Computed values

With HSE06+BSE, we obtain for hexagonal LaSeH (No. 187) a reflectivity at 589 nm of 25.29 % and a refractive index n (λ = 589 nm) of 3.023.
Calculations on tetragonal Sr4Sc2C (No. 141) with SevenNet-l3i5 (machine-learned potential) yield a formation energy per atom of 0.43 eV atom⁻¹.
Calculations on monoclinic ZrTiSe2S2 (No. 10) with rev-vdW-DF2 yield a formation energy per atom of -1.41 eV atom⁻¹.
With HSE06+D3, we obtain for monoclinic silicon(IV) bromide (No. 15) (8 GPa) a calculated minimum vertical band gap of 5.385 eV and a hole effective mass (harmonic mean over directions) of 1.173 m_e.
Calculations on orthorhombic MnFe3B4 (No. 25) with DFT-PBEsol yield a density of electronic states g(E) within roughly 0.2 eV on either side of the Fermi level of 0.634 states/eV per atom, a spin polarisation in the vicinity of the Fermi level of -37.70 %, a maximum spin magnetic moment on a single atom of 1.627 μ_B, an E_MCA (positive: easy axis, negative: easy plane) of -0.059 meV per atom, a magnetocrystalline anisotropy constant K (K > 0 for an easy axis) of -1.211 MJ/m³ and a mL (most magnetic element) of 0.011 μ_B.
With DFT-r2SCAN, we obtain for Rb2KCrI6 (P-3m1) a formation energy per atom of -1.40 eV atom⁻¹.
With rVV10, we obtain for triclinic C19Cr2Fe3O19Sb2 (No. 2) (uniaxial [010] strain of -3%, laterally clamped) (remark: doubtful: the cell isn't fully relaxed) a hole effective mass (harmonic mean over directions) of 3.838 m_e, an E_strained − E_unstrained of 1.196 meV per atom and an applied uniaxial stress (σ > 0 for tension) of -0.838 GPa.
With DFT-r2SCAN, we obtain for rhombohedral Ag6SeO6 (No. 148) (-2% (11-20) biaxial strain) a unit cell dimension c of 6.352 Å, a ρ_calc of 7.784 g cm⁻³, an average distance from each atom to its closest neighbor of 1.994 Å, a shortest O nearest-neighbour distance of 1.836 Å, a longest O–neighbour distance in the first coordination sphere of 1.838 Å and a strain perpendicular to the (11-20) plane of 2.530 %.
With DFT-PBEsol, we obtain for Pd2Fe3Co2 (Imm2) an average volume per atom of 12.2 Å³/atom.
Calculations on α-TiAu (+3% (110) biaxial strain) with DFT-r2SCAN yield a reflectivity at 589 nm of 58.17 %, a refractive index n (λ = 589 nm) of 3.113, an extinction coefficient at 589 nm of 3.585, a refractive index n (λ = 193 nm) of 1.529 and an extinction coefficient at 193 nm of 2.295.
Calculations on Sn2Mg3S4Se (R3m) with DFT-PBEsol yield an average volume per atom of 26.4 Å³/atom.
With DD-RSH-CAM, we obtain for triclinic C30H32N2O2 (No. 2) a calculated minimum vertical band gap of 2.381 eV.